DFT results

Within ωB97M-V//ωB97X-D3(BJ), the gas-phase dissociative ionization e⁻ + CF2ClCF2Cl → CF2ClCF2⁺ + Cl + 2 e⁻ (parent molecule: 1,2-dichlorotetrafluoroethane) is found to have a thermochemical onset at 0 K of 12.46 eV.

the inelastic electron–Al2Cl6 collision yielding the cation AlCl3⁺ and the anion AlCl3⁻ in the gas phase was studied in CCSD(T)//ωB97X-D3(BJ) (remark: not checked against measurements), where its thermochemical onset at 0 K equals 11.52 eV.

the gas-phase ion-pair formation e⁻ + InHFCl → InHCl⁺ + F⁻ + e⁻ was studied in CCSD(T)//ωB97X-D3(BJ) (remark: not checked against measurements), where its thermochemical onset at 0 K equals 8.89 eV.

the gas-phase dissociative electron attachment e⁻ + SiF3I → SiF3 + I⁻ was studied in PBE0-D3(BJ)//ωB97X-D3(BJ) (remark: not checked against measurements), where its thermochemical onset at 0 K equals 0.37 eV.